Relaxed structures from a DFT study of these cases:
- perovskite BaTiO3 with 6 Ca for Ba and 6 Hf for Ti in 8 formula units; one quasi-random cell, stress-free
- perovskite CaHfO3; stress-free

They can include metastable forms, forms that only their symmetry keeps from distorting, and reference structures, such as a clean host or a free molecule. Many lattices were held, and may come from another functional. Learned potentials proposed many of the starting structures, and made any amorphous part.

A crystal, started in the perovskite structure (BaCa3Hf3TiO12), loosely relaxed in PBEsol with the lattice free:
{"group": "Cc", "cell": {"a": 11.277, "b": 11.237, "c": 8.03, "beta": 90.43}, "sites": [["Ba", "4a", 0.4931, 0.4986, 0.9857], ["Ca", "4a", 0.0028, 0.4984, 0.0188], ["Ca", "4a", 0.2379, 0.2613, 0.0005], ["Ca", "4a", 0.2463, 0.2564, 0.4412], ["Hf", "4a", 0.2504, 0.0015, 0.7444], ["Hf", "4a", 0.49, 0.2437, 0.7484], ["Hf", "4a", 0.4988, 0.2452, 0.2461], ["O", "4a", 0.0418, 0.2548, 0.4998], ["O", "4a", 0.1023, 0.4027, 0.7924], ["O", "4a", 0.1084, 0.1171, 0.2185], ["O", "4a", 0.1384, 0.1419, 0.8049], ["O", "4a", 0.1413, 0.3646, 0.2071], ["O", "4a", 0.2405, 0.4633, 0.5114], ["O", "4a", 0.2494, 0.0507, 0.4982], ["O", "4a", 0.3487, 0.3581, 0.7939], ["O", "4a", 0.351, 0.1474, 0.1851], ["O", "4a", 0.3779, 0.3917, 0.2342], ["O", "4a", 0.4061, 0.087, 0.7925], ["O", "4a", 0.4531, 0.2347, 0.4988], ["Ti", "4a", 0.242, 0.4943, 0.7325]]}

A crystal, started in the perovskite structure (BaCa3Hf3TiO12), relaxed in PBEsol with the lattice free:
{"group": "Cc", "cell": {"a": 11.276, "b": 11.259, "c": 8.023, "beta": 90.25}, "sites": [["Ba", "4a", 0.4978, 0.4998, 0.5128], ["Ca", "4a", 0.2459, 0.2411, 0.9944], ["Ca", "4a", 0.2471, 0.2439, 0.4475], ["Ca", "4a", 0.4887, 0.0003, 0.9697], ["Hf", "4a", 0.2383, 0.4958, 0.7448], ["Hf", "4a", 0.4923, 0.2443, 0.745], ["Hf", "4a", 0.4991, 0.2456, 0.246], ["O", "4a", 0.0399, 0.2635, 0.4987], ["O", "4a", 0.0858, 0.4086, 0.2062], ["O", "4a", 0.1123, 0.1093, 0.7791], ["O", "4a", 0.1297, 0.3629, 0.8297], ["O", "4a", 0.1428, 0.1439, 0.2181], ["O", "4a", 0.2426, 0.4483, 0.4978], ["O", "4a", 0.2508, 0.0374, 0.5103], ["O", "4a", 0.346, 0.3521, 0.2043], ["O", "4a", 0.3534, 0.1307, 0.8101], ["O", "4a", 0.3803, 0.3843, 0.7906], ["O", "4a", 0.3868, 0.0996, 0.2223], ["O", "4a", 0.4493, 0.252, 0.4982], ["Ti", "4a", 0.2522, 0.0072, 0.7321]]}

A crystal, started in the perovskite structure (BaCa3Hf3TiO12), relaxed in r2SCAN+rVV10 with the lattice free:
{"group": "Cc", "cell": {"a": 11.293, "b": 11.277, "c": 8.024, "beta": 90.2}, "sites": [["Ba", "4a", 0.4979, 0.4999, 0.5118], ["Ca", "4a", 0.2459, 0.2414, 0.9941], ["Ca", "4a", 0.2466, 0.2439, 0.4505], ["Ca", "4a", 0.4888, 0.0004, 0.9712], ["Hf", "4a", 0.2382, 0.496, 0.7452], ["Hf", "4a", 0.4923, 0.2442, 0.745], ["Hf", "4a", 0.4988, 0.2452, 0.2462], ["O", "4a", 0.039, 0.264, 0.4988], ["O", "4a", 0.0872, 0.4071, 0.2057], ["O", "4a", 0.1135, 0.1109, 0.7784], ["O", "4a", 0.1292, 0.3635, 0.8281], ["O", "4a", 0.1423, 0.1431, 0.2192], ["O", "4a", 0.2417, 0.4489, 0.4981], ["O", "4a", 0.2513, 0.0368, 0.5099], ["O", "4a", 0.3469, 0.3528, 0.2053], ["O", "4a", 0.3539, 0.1305, 0.8084], ["O", "4a", 0.3791, 0.3831, 0.7902], ["O", "4a", 0.3866, 0.0998, 0.2213], ["O", "4a", 0.4497, 0.2511, 0.4983], ["Ti", "4a", 0.2524, 0.0071, 0.7322]]}

A crystal, started in the perovskite structure (BaCa3Hf3TiO12), relaxed in LDA with the lattice free:
{"group": "Cc", "cell": {"a": 11.18, "b": 11.155, "c": 7.941, "beta": 90.23}, "sites": [["Ba", "4a", 0.4975, 0.4996, 0.5134], ["Ca", "4a", 0.2468, 0.2408, 0.9938], ["Ca", "4a", 0.2475, 0.2434, 0.4457], ["Ca", "4a", 0.4873, 0.0002, 0.9692], ["Hf", "4a", 0.238, 0.4955, 0.7452], ["Hf", "4a", 0.4925, 0.2437, 0.7448], ["Hf", "4a", 0.4996, 0.2453, 0.2457], ["O", "4a", 0.0419, 0.2644, 0.4983], ["O", "4a", 0.0841, 0.4108, 0.2056], ["O", "4a", 0.1126, 0.1091, 0.7793], ["O", "4a", 0.1293, 0.3631, 0.8338], ["O", "4a", 0.1434, 0.1441, 0.2173], ["O", "4a", 0.2438, 0.4468, 0.498], ["O", "4a", 0.2509, 0.0376, 0.5084], ["O", "4a", 0.3456, 0.3517, 0.2037], ["O", "4a", 0.3536, 0.1302, 0.8111], ["O", "4a", 0.3795, 0.383, 0.7933], ["O", "4a", 0.3871, 0.0994, 0.2207], ["O", "4a", 0.4483, 0.2522, 0.498], ["Ti", "4a", 0.2519, 0.0068, 0.7325]]}
